Simulation summary

With PBEsol, we obtain for AlN:Zn,Ti (8.33 and 8.33 cat%, respectively), layered hexagonal structure with the layers fixed flat (clamped to the wurtzite phase's (0001) plane at -3% biaxial strain, one quasi-random Al40Zn4Ti4N48 cell) (remark: the same calculation in HSE06 missed its lab check) a calculated E_gap (counting any defect levels) of 1.3 eV.
With LDA, we obtain for P42/nmc tetragonal ZrO2, Tb on 18.8% of cation sites, compensating O vacancies on 4.69% of O sites (stress-free, one quasi-random Zr26Tb6O61 cell) (remark: not checked against measurements; nearer to cubic than to tetragonal; 4f levels left out) a calculated E_gap (counting any defect levels) of 3.7 eV.
Calculations on monoclinic P21/c ZrO2 co-doped with Si (3.12%) and Sn (3.12%) on the cation sublattice (stress-free, one quasi-random Zr30SiSnO64 cell) with HSE06 on r2SCAN+rVV10 geometries (remark: not checked against measurements) yield a calculated E_gap (counting any defect levels) of 5.2 eV.
Calculations on a bilayer of GaSe-type GaInS2 (S-In-Ga-S from the bottom) on GaSe in AbbA CbbC stacking (sites lettered from the bottom, anions in capitals, strained to a common lattice) with HSE06 on r2SCAN+rVV10 geometries (remark: not checked against measurements) yield a calculated E_gap of 2.0 eV.
With HSE06 on r2SCAN+rVV10 geometries, we obtain for Pca2₁ ZrO2 with Al on 6.25% and Ta on 6.25% of the cation sites ((001) film at 0% biaxial strain, one quasi-random Zr28Al2Ta2O64 cell, lowest unconstrained path found for polarization reversal in 32 formula units) a calculated E_gap (at the transition state) of 5.5 eV.
With PBEsol, we obtain for Zn/Ge co-doped zinc-blende GaN (25% Zn and 25% Ge, as fractions of cation sites) (stress-free, one quasi-random Ga24Zn12Ge12N48 cell) (remark: the same calculation in HSE06 missed its lab check) a calculated E_gap (counting any defect levels) of 0.6 eV.
With HSE06, we obtain for P42/nmc tetragonal Hf0.5Zr0.5O2, Ho on 12.5% of cation sites, compensating O vacancies on 3.12% of O sites (stress-free, one quasi-random Hf14Zr14Ho4O62 cell) (remark: not checked against measurements; the tetragonal cell is distorted, and is tetragonal only on average; 4f levels left out) a calculated E_gap (counting any defect levels) of 5.7 eV.
Calculations on Sr/Hf co-doped zinc-blende AlN (8.33% Sr and 8.33% Hf, as fractions of cation sites) (stress-free, one quasi-random Al40Sr4Hf4N48 cell) with r2SCAN (remark: the same calculation in HSE06 missed its lab check) yield a calculated E_gap (counting any defect levels) of 2.4 eV.
With HSE06 on r2SCAN+rVV10 geometries, we obtain for 12.5 cat% La-doped polar orthorhombic HfO2 (Pca21) with charge-compensating vacancies on 3.12% of the oxygen sites and dopants sequentially filling neighboring cation layers perpendicular to the c axis (stress-free, Hf28La4O62 cell) (remark: not checked against measurements; the polar phase is strongly distorted) a calculated E_gap (counting any defect levels) of 5.3 eV.
Calculations on wurtzite AlN with Mg on 8.33% of the cation sites and Sn on 8.33% of the cation sites (stress-free, one quasi-random Al40Mg4Sn4N48 cell, uniform polarization reversal through the layered hexagonal structure) with HSE06 on r2SCAN+rVV10 geometries yield a calculated E_gap (at the transition state) of 3.4 eV.
Calculations on AbC BaC-stacked ZrSSe on SnSe2, with ZrSSe ordered Se-Zr-S from the bottom (sites lettered from the bottom, anions in capitals, strained to a common lattice) with optB86b-vdW (remark: not checked against measurements) yield a calculated E_gap of 0.6 eV.
With HSE06 on r2SCAN+rVV10 geometries, we obtain for BaTiO3 in the perovskite structure with 2 Nd and 2 Al substituting for Ba and Ti, respectively, per 8 f.u. (one quasi-random cell, stress-free, space group Cm) (remark: not checked against measurements; 4f levels left out) a calculated E_gap of 3.4 eV.